DFT results

Crystal  Space group  Case  Theory  Density of states within about 0.4 eV of the Fermi energy [states/eV per atom]
orthorhombic AlTi3Rh6Ir6  Fmm2  -  DFT (LDA)  0.843
tetragonal Pd4Sr2PAs3  P-4m2  Ge incorporated on the As sublattice (GeAs) (5-fold site), 1 out of 12  hybrid DFT (HSE06)  0.385